Calculated properties

| crystal | system | method | remark | ¹¹⁵In NQCC (C_Q) [MHz] |
|---|---|---|---|---|
| amorphous In-Ga-Zn oxide (In:Ga:Zn = 2:1:3) | In atom (bonded to 5 O; 3.34 Å from the defect) at interstitial H (charge -1; as H on metal; nearest metals Ga at 1.6 Å, Ga at 2.0 Å, Zn at 2.6 Å, Zn at 3.1 Å and In at 3.3 Å) | LAK on r2SCAN geometries | such values missed their lab check, which had only other elements; a learned potential made the glass; usually not the lowest form at this charge | 231 |